Relaxed structures from a DFT study of interstitial N at the coincidence interface of Si-terminated CoSi2(111) with N-terminated wurtzite AlN(000-1)

They can include metastable forms and reference structures, such as a clean host or a free molecule. Learned potentials proposed many of the starting structures, and made any amorphous part.

A periodic cell (Al52Co36N53Si72), relaxed in r2SCAN with the first 53 atoms held:
213
Lattice="11.2757 0 0 -5.6379 9.765 0 -1.1469 0.1713 22.6088" pbc="T T T"
Co 1.336 0.037 0.411
Co 5.09 0.062 0.425
Co 3.143 3.246 0.444
Co -0.554 3.274 0.433
Co -2.417 6.636 0.377
Co 5.113 6.554 0.401
Co 3.284 9.759 0.373
Co 6.971 3.286 0.582
Si -0.534 5.492 1.172
Si 3.195 5.456 1.185
Si 1.358 8.713 1.197
Si 5.07 2.213 1.343
Si 8.859 2.172 1.307
Si 6.989 5.485 1.274
Si 5.119 8.709 1.316
Si -2.42 8.757 1.317
Si 1.305 2.182 1.351
N 0.176 6.709 19.482
N 4.488 2.232 19.63
N 7.559 2.936 19.614
N -0.649 3.712 19.625
N 2.351 4.533 19.625
N 5.415 5.24 19.62
N -2.798 5.924 19.609
N 3.19 7.514 19.621
N -2.012 8.928 19.637
N 0.988 9.7 19.614
N 9.715 0.719 19.677
N 1.488 1.466 19.693
N -5.023 8.213 19.681
Al 6.229 1.706 20.177
Al 4.09 4 20.186
Al 7.144 4.7 20.184
Al -1.04 5.482 20.207
Al 1.856 6.281 20.202
Al -0.272 8.388 20.196
Al 3.259 0.918 20.273
Al -1.973 2.517 20.271
Al 1.117 3.248 20.291
Al 4.889 6.96 20.266
Al -3.301 7.631 20.295
Al 2.716 9.279 20.291
Al 0.179 0.21 20.4
Si 0.177 4.501 22.486
Si -5.459 7.832 22.547
Si 2.111 7.807 22.468
Si -1.71 7.852 22.473
Si -1.66 1.294 22.553
Si 2.057 1.276 22.568
Si 5.848 1.311 22.583
Si 3.943 4.515 22.59
Si -3.594 4.557 22.588
Co 0.189 6.721 22.59
Si 5.104 6.543 2.744
Si -2.418 6.564 2.744
Si 1.351 6.553 2.7
Si 3.255 9.777 2.746
Si 1.355 0.025 2.781
Si 5.088 0.038 2.771
Si -0.526 3.247 2.772
Si 3.207 3.25 2.794
Si 6.967 3.264 2.845
Co -0.5 5.458 3.412
Co 3.195 5.456 3.444
Co 1.348 8.712 3.447
Co 6.97 5.477 3.532
Co 1.344 2.164 3.628
Co 5.076 2.167 3.633
Co 8.873 2.15 3.557
Co -2.417 8.717 3.587
Co 5.133 8.701 3.568
Si -2.392 4.368 4.149
Si 1.349 4.346 4.294
Si 5.078 4.376 4.275
Si -0.519 7.616 4.255
Si 3.226 7.628 4.253
Si -0.531 1.078 4.4
Si 6.984 1.087 4.351
Si -4.283 7.631 4.378
Si 3.201 1.081 4.472
Si -0.492 5.411 5.688
Si 3.199 5.45 5.725
Si 1.368 8.72 5.742
Si 8.882 2.095 5.816
Si 6.952 5.466 5.78
Si 1.347 2.104 5.922
Si 5.075 2.127 5.896
Si -2.403 8.691 5.862
Si 5.166 8.71 5.856
Co -2.397 4.324 6.381
Co -0.445 7.559 6.545
Co 3.23 7.644 6.521
Co 5.046 4.395 6.596
Co 1.36 4.354 6.651
Co -0.553 1.044 6.793
Co 7.028 1.068 6.785
Co -4.246 7.613 6.808
Co 3.179 1.002 6.934
Si 6.999 3.304 7.075
Si -2.344 6.437 7.067
Si -0.565 3.276 7.157
Si 1.393 6.511 7.172
Si 5.071 6.546 7.173
Si 3.205 3.224 7.284
Si -0.503 9.706 7.293
Si 3.235 9.694 7.458
Si -4.364 9.75 7.742
Si -2.46 4.273 8.674
Si 3.16 7.436 8.713
Si -0.921 7.558 8.738
Si 5.207 3.779 8.779
Si 1.594 4.356 8.938
Si 6.965 0.55 9.028
Si -4.755 7.524 9.039
Si -0.625 1.127 9.066
Co 7.153 2.822 9.238
Co -2.802 6.415 9.244
Co 4.846 5.955 9.338
Co 3.422 2.521 9.427
Co -0.472 3.472 9.366
Co -1.08 9.697 9.448
N 0.229 6.801 10.016
Si 6.915 4.975 10.178
Co 2.173 6.181 10.188
Co 2.745 9.034 10.244
Si 5.489 1.837 10.348
Si 9.024 2.332 10.296
Si -0.97 5.499 10.322
Co -4.943 9.586 10.291
Si 1.202 2.472 10.409
Si 3.625 4.437 10.49
Si -2.994 8.211 10.481
Si 2.862 0.775 10.618
Si 4.732 7.798 10.591
Si 0.441 8.495 10.55
N 7.033 4.834 12.045
N 6.04 1.788 12.131
N 9.185 2.444 12.1
N -1.103 5.459 12.135
N 1.066 3.095 12.166
N 3.991 4.093 12.233
N 0.198 0.221 12.31
N 1.915 6.225 12.29
N 4.927 7.156 12.273
N -3.166 7.81 12.255
N -0.126 8.51 12.268
N 2.745 9.291 12.284
N 3.162 0.964 12.39
Al 7.431 3.027 12.624
Al -0.703 3.662 12.643
Al 9.729 0.689 12.742
Al 5.318 5.358 12.728
Al -2.851 6.002 12.677
Al 4.386 2.315 12.841
Al 2.244 4.501 12.816
Al 0.216 6.714 12.782
Al 3.128 7.543 12.813
Al -4.961 8.308 12.839
Al 1.076 9.85 12.82
Al 1.428 1.416 12.943
Al -1.873 9.019 12.876
N 7.511 3.002 14.562
N -0.7 3.709 14.572
N 5.359 5.266 14.633
N -2.871 5.977 14.591
N 9.719 0.744 14.665
N 4.476 2.27 14.711
N 2.302 4.464 14.699
N 0.153 6.736 14.673
N 3.199 7.512 14.712
N -4.998 8.24 14.723
N -1.966 8.997 14.733
N 1.029 9.799 14.699
N 1.463 1.475 14.79
Al -2.016 2.485 15.206
Al 7.097 4.745 15.209
Al -1.143 5.456 15.194
Al 1.905 6.242 15.235
Al 0.155 0.219 15.308
Al 3.205 0.982 15.316
Al 6.225 1.774 15.262
Al 1.01 3.226 15.293
Al 4.053 4.022 15.272
Al 4.94 7.014 15.266
Al -3.276 7.723 15.271
Al -0.238 8.501 15.269
Al 2.776 9.275 15.257
N -1.997 2.479 17.119
N 7.115 4.724 17.116
N -1.132 5.45 17.083
N 1.918 6.241 17.118
N -0.263 8.489 17.138
N 0.166 0.216 17.199
N 3.205 0.967 17.197
N 6.234 1.742 17.154
N 1.038 3.228 17.177
N 4.074 4.001 17.163
N 4.945 6.995 17.162
N -3.293 7.711 17.161
N 2.77 9.262 17.154
Al 0.17 6.719 17.633
Al 4.494 2.237 17.74
Al 7.554 2.972 17.721
Al -0.693 3.72 17.732
Al 2.331 4.504 17.732
Al 5.389 5.249 17.727
Al -2.84 5.96 17.716
Al 3.201 7.506 17.721
Al -1.999 8.964 17.744
Al 1.03 9.734 17.723
Al 9.712 0.728 17.771
Al 1.465 1.469 17.787
Al -5.026 8.232 17.778

A slab (Al52Co36N53Si72, net moment 8 μB), relaxed in r2SCAN with the first 53 atoms held:
213
Lattice="11.2757 0 0 -5.6379 9.765 0 0 0 33.66" pbc="T T F"
N 0.176 6.709 13.651
N 9.715 0.719 13.846
N 4.488 2.232 13.799
N 7.559 2.936 13.782
N -0.649 3.712 13.794
N 2.351 4.533 13.793
N 5.415 5.24 13.789
N -2.798 5.924 13.778
N 3.19 7.514 13.79
N 6.253 8.213 13.85
N -2.012 8.928 13.806
N 0.988 9.7 13.783
N 1.488 1.466 13.862
Al 6.229 1.706 14.346
Al 3.259 0.918 14.441
Al 9.303 2.517 14.44
Al 4.09 4 14.354
Al 7.144 4.7 14.353
Al -1.04 5.482 14.376
Al 1.856 6.281 14.371
Al 4.889 6.96 14.434
Al -0.272 8.388 14.364
Al 1.117 3.248 14.46
Al -3.301 7.631 14.463
Al 2.716 9.279 14.459
Al 0.179 0.21 14.569
Si 2.111 7.807 16.637
Si -1.71 7.852 16.642
Si 2.057 1.276 16.737
Si 9.616 1.294 16.721
Si 0.177 4.501 16.654
Si 5.817 7.832 16.716
Si 5.848 1.311 16.752
Si 3.943 4.515 16.758
Si 7.682 4.557 16.756
Co 0.189 6.721 16.759
Co 0.189 0.208 17.189
Co 3.943 0.233 17.203
Co 7.775 0.165 17.151
Co -1.701 3.445 17.211
Co 1.996 3.418 17.222
Co 3.966 6.725 17.178
Co -3.564 6.808 17.154
Co 5.824 3.458 17.36
Si -1.681 5.663 17.95
Si 2.048 5.628 17.963
Si 0.211 8.884 17.974
Si 7.712 2.344 18.084
Si 0.158 2.354 18.128
Si 3.924 2.384 18.12
Si 5.842 5.656 18.052
Si -3.567 8.929 18.094
Si 3.972 8.88 18.094
N 3.216 0.968 6.537
N 9.28 2.466 6.501
N -1.122 5.465 6.548
N 4.951 6.968 6.5
N -0.26 8.471 6.539
N 0.176 0.207 6.617
N 6.244 1.714 6.627
N 1.04 3.209 6.616
N 4.081 3.968 6.551
N 7.111 4.72 6.625
N 1.91 6.225 6.622
N -3.29 7.731 6.614
N 2.782 9.23 6.614
Al 9.705 0.783 6.947
Al 4.462 2.233 6.928
Al -0.749 3.721 6.897
Al 5.327 5.244 6.912
Al 0.121 6.737 6.909
Al 3.281 7.458 6.939
Al 6.202 8.173 6.949
Al -1.95 9.019 6.909
Al 1.001 9.681 6.95
Al 1.532 1.44 6.964
Al 7.609 2.947 6.953
Al 2.391 4.451 6.957
Al -2.806 5.959 6.95
N 9.731 0.691 8.894
N 1.466 1.464 8.904
N 4.523 2.202 8.908
N 7.544 2.968 8.904
N -0.668 3.696 8.882
N 2.34 4.465 8.897
N 5.394 5.22 8.902
N -2.875 5.972 8.891
N 0.197 6.716 8.889
N 3.206 7.483 8.887
N 6.259 8.24 8.896
N -2.011 8.961 8.888
N 1.062 9.745 8.892
Al -1.113 5.454 9.342
Al -0.262 8.475 9.348
Al 0.181 0.21 9.448
Al 3.212 0.951 9.394
Al 6.247 1.719 9.431
Al 9.299 2.458 9.382
Al 1.045 3.213 9.432
Al 4.093 3.964 9.385
Al 7.111 4.718 9.426
Al 1.918 6.223 9.403
Al 4.954 6.976 9.384
Al -3.296 7.723 9.428
Al 2.784 9.229 9.428
N 3.204 0.952 11.349
N 9.299 2.456 11.333
N 4.084 3.975 11.34
N -1.12 5.448 11.282
N 1.931 6.23 11.313
N 4.948 6.987 11.337
N -0.27 8.48 11.29
N 2.777 9.241 11.349
N 0.181 0.21 11.377
N 6.243 1.71 11.357
N 1.065 3.21 11.358
N 7.126 4.71 11.351
N -3.302 7.707 11.354
Al 0.175 6.718 11.764
Al 9.723 0.715 11.907
Al 1.483 1.459 11.916
Al 4.498 2.216 11.862
Al 7.564 2.951 11.859
Al -0.674 3.714 11.854
Al 2.351 4.488 11.864
Al 5.39 5.232 11.856
Al -2.831 5.955 11.854
Al 3.211 7.489 11.862
Al 6.249 8.222 11.91
Al -1.998 8.958 11.861
Al 1.026 9.711 11.857
Si 7.72 0.206 19.548
Si -3.571 6.736 19.537
Si 0.189 6.719 19.482
Si 3.955 6.723 19.547
Si 0.186 0.211 19.579
Si 3.941 0.219 19.563
Si -1.697 3.453 19.566
Si 2.049 3.452 19.579
Si 5.829 3.463 19.632
Co 2.045 5.647 20.237
Co -1.669 5.65 20.225
Co 0.19 8.865 20.227
Co 7.718 2.361 20.346
Co 5.834 5.652 20.323
Co -3.568 8.895 20.337
Co 3.95 8.893 20.34
Co 0.176 2.37 20.375
Co 3.932 2.374 20.363
Si 2.063 1.29 21.126
Si 5.828 1.27 21.074
Si 0.184 4.555 21.079
Si 3.935 4.566 21.064
Si 7.727 4.558 21.066
Si -1.683 7.802 21.065
Si 2.065 7.802 21.055
Si 5.831 7.807 21.098
Si 9.582 1.288 21.164
Si 7.717 2.37 22.644
Si -1.683 5.636 22.565
Si 2.063 5.637 22.577
Si 5.84 5.637 22.622
Si -3.556 8.887 22.639
Si 0.207 8.888 22.559
Si 3.973 8.909 22.648
Si 0.172 2.355 22.684
Si 3.945 2.369 22.653
Co 2.089 7.825 23.33
Co 2.071 1.278 23.431
Co 5.835 1.276 23.366
Co 0.173 4.544 23.372
Co 7.734 4.546 23.363
Co 3.944 4.552 23.356
Co -1.666 7.804 23.353
Co 5.843 7.811 23.395
Co 9.56 1.289 23.497
Si 2.058 3.469 24.145
Si 5.839 3.464 24.124
Si -3.553 6.712 24.13
Si 0.222 6.715 24.098
Si 3.956 6.723 24.126
Si 0.188 0.204 24.196
Si 3.963 0.202 24.169
Si 7.676 0.19 24.224
Si -1.688 3.478 24.223
Si 5.815 1.342 25.633
Si 3.979 4.531 25.649
Si -1.679 7.794 25.606
Si 2.122 7.785 25.605
Si 2.097 1.252 25.733
Si 7.682 4.532 25.655
Si 0.183 4.559 25.686
Si 5.858 7.799 25.697
Si 9.501 1.291 25.798
Co 2.06 3.437 26.427
Co 5.834 3.457 26.425
Co -3.518 6.693 26.418
Co 0.334 6.716 26.372
Co 3.974 6.733 26.417
Co 0.163 0.212 26.482
Co 4.033 0.162 26.491
Co 7.494 0.085 26.588
Co -1.702 3.549 26.562
Si 2.195 5.554 27.011
Si 0.187 2.391 27.101
Si 3.942 2.384 27.095
Si 5.836 5.639 27.084
Si -3.557 8.874 27.11
Si 3.912 8.883 27.123
Si 7.689 2.36 27.16
Si -1.635 5.819 27.355
Si -0.153 8.627 27.631
N -0.515 6.973 28.076

A slab (Al52Co36N52Si72, net moment 8 μB), relaxed in r2SCAN with the first 53 atoms held:
212
Lattice="11.2757 0 0 -5.6379 9.765 0 0 0 33.66" pbc="T T F"
N 0.176 6.709 13.651
N 9.715 0.719 13.846
N 4.488 2.232 13.799
N 7.559 2.936 13.782
N -0.649 3.712 13.794
N 2.351 4.533 13.793
N 5.415 5.24 13.789
N -2.798 5.924 13.778
N 3.19 7.514 13.79
N 6.253 8.213 13.85
N -2.012 8.928 13.806
N 0.988 9.7 13.783
N 1.488 1.466 13.862
Al 6.229 1.706 14.346
Al 3.259 0.918 14.441
Al 9.303 2.517 14.44
Al 4.09 4 14.354
Al 7.144 4.7 14.353
Al -1.04 5.482 14.376
Al 1.856 6.281 14.371
Al 4.889 6.96 14.434
Al -0.272 8.388 14.364
Al 1.117 3.248 14.46
Al -3.301 7.631 14.463
Al 2.716 9.279 14.459
Al 0.179 0.21 14.569
Si 2.111 7.807 16.637
Si -1.71 7.852 16.642
Si 2.057 1.276 16.737
Si 9.616 1.294 16.721
Si 0.177 4.501 16.654
Si 5.817 7.832 16.716
Si 5.848 1.311 16.752
Si 3.943 4.515 16.758
Si 7.682 4.557 16.756
Co 0.189 6.721 16.759
Co 0.189 0.208 17.189
Co 3.943 0.233 17.203
Co 7.775 0.165 17.151
Co -1.701 3.445 17.211
Co 1.996 3.418 17.222
Co 3.966 6.725 17.178
Co -3.564 6.808 17.154
Co 5.824 3.458 17.36
Si -1.681 5.663 17.95
Si 2.048 5.628 17.963
Si 0.211 8.884 17.974
Si 7.712 2.344 18.084
Si 0.158 2.354 18.128
Si 3.924 2.384 18.12
Si 5.842 5.656 18.052
Si -3.567 8.929 18.094
Si 3.972 8.88 18.094
N 0.176 0.206 6.53
N 9.285 2.465 6.534
N 4.081 3.969 6.51
N -1.126 5.468 6.548
N 4.952 6.968 6.54
N -0.258 8.471 6.51
N 3.214 0.967 6.62
N 6.245 1.71 6.625
N 1.043 3.212 6.615
N 7.109 4.711 6.626
N 1.91 6.223 6.62
N -3.299 7.726 6.614
N 2.784 9.233 6.614
Al 9.762 0.756 6.916
Al -0.741 3.732 6.908
Al 2.405 4.447 6.944
Al 5.322 5.227 6.911
Al 0.121 6.742 6.897
Al 6.193 8.238 6.922
Al -1.931 8.959 6.938
Al 0.999 9.676 6.94
Al 1.435 1.417 6.962
Al 4.498 2.284 6.956
Al 7.605 2.941 6.965
Al -2.814 5.955 6.95
Al 3.269 7.463 6.953
N 9.72 0.696 8.893
N 1.49 1.47 8.902
N 4.515 2.192 8.907
N 7.541 2.968 8.909
N -0.667 3.693 8.885
N 2.338 4.468 8.891
N 5.394 5.216 8.901
N -2.873 5.972 8.892
N 0.195 6.718 8.886
N 3.207 7.484 8.892
N 6.262 8.225 8.895
N -2.016 8.976 8.887
N 1.061 9.744 8.888
Al -1.112 5.453 9.342
Al -0.257 8.476 9.347
Al 0.18 0.206 9.404
Al 3.208 0.954 9.439
Al 6.249 1.713 9.433
Al 9.298 2.452 9.384
Al 1.051 3.215 9.431
Al 4.086 3.968 9.383
Al 7.111 4.721 9.428
Al 1.915 6.223 9.402
Al 4.959 6.975 9.385
Al -3.305 7.721 9.428
Al 2.786 9.236 9.426
N 9.298 2.457 11.335
N 4.083 3.973 11.337
N -1.119 5.448 11.282
N 1.93 6.229 11.312
N 4.947 6.985 11.339
N -0.272 8.48 11.288
N 0.182 0.211 11.359
N 3.206 0.951 11.366
N 6.241 1.711 11.356
N 1.066 3.209 11.357
N 7.125 4.711 11.352
N -3.299 7.708 11.353
N 2.775 9.24 11.35
Al 0.175 6.717 11.763
Al 9.726 0.713 11.899
Al 1.476 1.458 11.916
Al 4.5 2.219 11.87
Al 7.564 2.952 11.86
Al -0.674 3.714 11.854
Al 2.35 4.488 11.864
Al 5.39 5.232 11.856
Al -2.831 5.955 11.854
Al 3.211 7.489 11.861
Al 6.248 8.225 11.902
Al -1.997 8.954 11.87
Al 1.026 9.71 11.857
Si 7.717 0.202 19.549
Si -3.569 6.734 19.539
Si 0.19 6.722 19.49
Si 3.954 6.72 19.546
Si 0.188 0.207 19.578
Si 3.945 0.217 19.566
Si -1.698 3.458 19.564
Si 2.054 3.458 19.577
Si 5.826 3.465 19.633
Co -1.668 5.651 20.227
Co 2.048 5.651 20.236
Co 0.193 8.866 20.238
Co 7.715 2.363 20.342
Co 5.833 5.652 20.324
Co -3.567 8.893 20.34
Co 3.947 8.885 20.337
Co 0.181 2.375 20.362
Co 3.935 2.376 20.364
Si 2.064 1.292 21.113
Si 5.828 1.271 21.08
Si 9.584 1.286 21.109
Si 0.188 4.559 21.082
Si 3.934 4.569 21.071
Si 7.727 4.56 21.065
Si -1.682 7.802 21.081
Si 2.066 7.8 21.084
Si 5.83 7.806 21.099
Si 7.716 2.376 22.643
Si -1.677 5.64 22.571
Si 2.068 5.639 22.577
Si 5.836 5.638 22.631
Si -3.557 8.889 22.646
Si 0.198 8.881 22.578
Si 3.954 8.886 22.645
Si 0.195 2.381 22.661
Si 3.953 2.378 22.658
Co 2.074 1.294 23.409
Co 5.835 1.279 23.376
Co 9.592 1.29 23.405
Co 0.196 4.562 23.372
Co 3.945 4.56 23.369
Co 7.726 4.556 23.363
Co -1.673 7.799 23.372
Co 2.068 7.799 23.374
Co 5.837 7.805 23.396
Si 5.836 3.466 24.138
Si 0.196 0.206 24.169
Si 3.959 0.199 24.159
Si 7.709 0.198 24.16
Si -1.679 3.472 24.153
Si 2.071 3.475 24.158
Si -3.551 6.719 24.153
Si 0.197 6.721 24.163
Si 3.949 6.722 24.154
Si 2.078 1.293 25.706
Si 5.837 1.289 25.679
Si 9.595 1.292 25.703
Si 0.198 4.554 25.677
Si 3.953 4.552 25.674
Si 7.72 4.552 25.669
Si -1.676 7.802 25.676
Si 2.074 7.802 25.678
Si 5.837 7.804 25.697
Co 3.96 0.207 26.448
Co 7.715 0.208 26.448
Co -1.681 3.466 26.441
Co 2.079 3.467 26.446
Co 5.837 3.465 26.426
Co -3.557 6.717 26.442
Co 3.957 6.718 26.442
Co 0.2 0.208 26.455
Co 0.2 6.719 26.455
Si 0.198 2.386 27.1
Si 3.963 2.382 27.089
Si 7.712 2.383 27.088
Si -1.68 5.633 27.103
Si 2.079 5.635 27.105
Si 5.838 5.629 27.087
Si -3.554 8.883 27.102
Si 0.2 8.886 27.108
Si 3.953 8.884 27.103

A slab (Al52Co36N53Si72, net moment 8 μB), relaxed in r2SCAN with the first 53 atoms held:
213
Lattice="11.2757 0 0 -5.6379 9.765 0 0 0 33.66" pbc="T T F"
N 0.176 6.709 13.651
N 9.715 0.719 13.846
N 4.488 2.232 13.799
N 7.559 2.936 13.782
N -0.649 3.712 13.794
N 2.351 4.533 13.793
N 5.415 5.24 13.789
N -2.798 5.924 13.778
N 3.19 7.514 13.79
N 6.253 8.213 13.85
N -2.012 8.928 13.806
N 0.988 9.7 13.783
N 1.488 1.466 13.862
Al 6.229 1.706 14.346
Al 3.259 0.918 14.441
Al 9.303 2.517 14.44
Al 4.09 4 14.354
Al 7.144 4.7 14.353
Al -1.04 5.482 14.376
Al 1.856 6.281 14.371
Al 4.889 6.96 14.434
Al -0.272 8.388 14.364
Al 1.117 3.248 14.46
Al -3.301 7.631 14.463
Al 2.716 9.279 14.459
Al 0.179 0.21 14.569
Si 2.111 7.807 16.637
Si -1.71 7.852 16.642
Si 2.057 1.276 16.737
Si 9.616 1.294 16.721
Si 0.177 4.501 16.654
Si 5.817 7.832 16.716
Si 5.848 1.311 16.752
Si 3.943 4.515 16.758
Si 7.682 4.557 16.756
Co 0.189 6.721 16.759
Co 0.189 0.208 17.189
Co 3.943 0.233 17.203
Co 7.775 0.165 17.151
Co -1.701 3.445 17.211
Co 1.996 3.418 17.222
Co 3.966 6.725 17.178
Co -3.564 6.808 17.154
Co 5.824 3.458 17.36
Si -1.681 5.663 17.95
Si 2.048 5.628 17.963
Si 0.211 8.884 17.974
Si 7.712 2.344 18.084
Si 0.158 2.354 18.128
Si 3.924 2.384 18.12
Si 5.842 5.656 18.052
Si -3.567 8.929 18.094
Si 3.972 8.88 18.094
N 3.216 0.968 6.537
N 9.28 2.467 6.501
N -1.122 5.465 6.548
N 4.951 6.968 6.501
N -0.26 8.471 6.538
N 0.176 0.207 6.617
N 6.244 1.714 6.627
N 1.04 3.209 6.616
N 4.081 3.968 6.55
N 7.111 4.72 6.625
N 1.91 6.225 6.621
N -3.29 7.731 6.614
N 2.782 9.23 6.613
Al 9.705 0.783 6.947
Al 4.462 2.233 6.927
Al -0.749 3.721 6.897
Al 5.327 5.244 6.912
Al 0.121 6.737 6.909
Al 3.281 7.458 6.939
Al 6.202 8.173 6.949
Al -1.95 9.019 6.908
Al 1.001 9.681 6.95
Al 1.532 1.44 6.964
Al 7.609 2.947 6.953
Al 2.391 4.451 6.957
Al -2.806 5.96 6.95
N 9.731 0.691 8.894
N 1.466 1.464 8.904
N 4.523 2.202 8.908
N 7.544 2.968 8.904
N -0.668 3.696 8.882
N 2.34 4.465 8.897
N 5.394 5.22 8.902
N -2.875 5.972 8.891
N 0.197 6.717 8.888
N 3.206 7.483 8.887
N 6.259 8.24 8.896
N -2.011 8.961 8.887
N 1.062 9.745 8.892
Al -1.113 5.454 9.343
Al -0.262 8.475 9.348
Al 0.181 0.21 9.448
Al 3.212 0.951 9.394
Al 6.247 1.719 9.431
Al 9.299 2.458 9.382
Al 1.045 3.213 9.432
Al 4.093 3.964 9.385
Al 7.111 4.718 9.427
Al 1.918 6.223 9.403
Al 4.954 6.976 9.384
Al -3.296 7.723 9.428
Al 2.784 9.229 9.428
N 3.204 0.952 11.349
N 9.299 2.456 11.333
N 4.084 3.975 11.339
N -1.12 5.448 11.282
N 1.931 6.23 11.313
N 4.948 6.987 11.337
N -0.27 8.48 11.29
N 2.777 9.241 11.349
N 0.181 0.21 11.376
N 6.243 1.71 11.357
N 1.065 3.21 11.358
N 7.126 4.71 11.352
N -3.302 7.707 11.353
Al 0.175 6.718 11.764
Al 9.723 0.715 11.907
Al 1.483 1.459 11.916
Al 4.498 2.216 11.862
Al 7.564 2.951 11.86
Al -0.674 3.714 11.854
Al 2.351 4.488 11.864
Al 5.39 5.232 11.856
Al -2.831 5.955 11.854
Al 3.211 7.489 11.862
Al 6.249 8.222 11.91
Al -1.998 8.958 11.861
Al 1.026 9.711 11.857
Si -3.57 6.732 19.54
Si 0.183 6.718 19.493
Si 0.186 0.208 19.581
Si 3.943 0.213 19.564
Si 7.717 0.203 19.552
Si -1.701 3.463 19.563
Si 2.049 3.46 19.575
Si 5.829 3.468 19.634
Si 3.955 6.719 19.552
Co -1.674 5.649 20.229
Co 2.043 5.651 20.237
Co 0.189 8.863 20.235
Co 7.716 2.367 20.347
Co 5.838 5.65 20.334
Co -3.567 8.892 20.34
Co 3.95 8.886 20.342
Co 0.178 2.38 20.365
Co 3.933 2.377 20.353
Si 2.063 1.293 21.105
Si 5.826 1.271 21.067
Si 9.585 1.288 21.121
Si 0.183 4.563 21.105
Si 3.933 4.568 21.069
Si 7.728 4.559 21.106
Si -1.684 7.801 21.102
Si 2.067 7.802 21.084
Si 5.833 7.807 21.114
Si 3.943 2.383 22.639
Si 7.718 2.391 22.646
Si -1.68 5.646 22.563
Si 2.056 5.647 22.577
Si 5.846 5.633 22.639
Si -3.552 8.892 22.642
Si 0.191 8.879 22.572
Si 0.186 2.4 22.664
Si 3.967 8.892 22.654
Co 2.067 1.306 23.395
Co 5.827 1.282 23.352
Co 9.591 1.306 23.423
Co 0.179 4.58 23.407
Co 3.931 4.562 23.359
Co 7.744 4.562 23.433
Co -1.677 7.792 23.398
Co 2.066 7.806 23.371
Co 5.856 7.796 23.419
Si 3.95 0.215 24.141
Si 7.702 0.21 24.145
Si 5.802 3.454 24.113
Si 3.951 6.721 24.143
Si 0.2 0.209 24.168
Si -1.669 3.47 24.2
Si 2.057 3.482 24.168
Si -3.549 6.72 24.21
Si 0.205 6.735 24.198
Si 5.817 1.293 25.646
Si 2.076 1.308 25.684
Si 9.606 1.327 25.719
Si 3.935 4.547 25.659
Si 7.614 4.517 25.688
Si 0.225 4.603 25.697
Si 2.102 7.829 25.658
Si 5.892 7.789 25.725
Si -1.647 7.854 25.657
Co 0.208 0.202 26.448
Co 3.947 0.222 26.433
Co 7.733 0.213 26.433
Co 5.812 3.459 26.419
Co 3.967 6.746 26.425
Co -1.681 3.485 26.521
Co 2.056 3.481 26.467
Co 0.284 6.768 26.514
Co -3.523 6.688 26.572
N -2.562 5.038 27.025
Si 0.199 2.349 27.069
Si 7.618 2.309 27.082
Si 3.945 2.386 27.102
Si 2.157 5.643 27.101
Si 5.74 5.61 27.089
Si -3.552 8.902 27.108
Si 3.969 8.897 27.088
Si 0.212 8.973 27.097
Si -1.494 6.241 27.558
